Calculated properties

Ir2Rh [Immm] | DFT-r2SCAN (remark: without LO-TO splitting) | highest phonon wavenumber at q = 0 (without LO–TO splitting) 188 1/cm
LiAgSO4 [I-4] | DFT-PBEsol | εs 6.0